Simulation summary

When EuMn2Sb2 (space group P-3m1) is calculated with r2SCAN (remark: not the ground state), the calculated band gap is 0.00 eV.

When CsKPbF6 (space group P3m1) is calculated with HISS, the calculated band gap is 6.98 eV.

We ran HSE06 on Rh7Al (space group Fm-3m) and found that its calculated band gap is 0.00 eV.

We ran HSE06 on MgCd3Pb2O8 (space group R-3m) (in the unit cell of MgCd3Sn2O8) and found that its calculated band gap is 1.01 eV.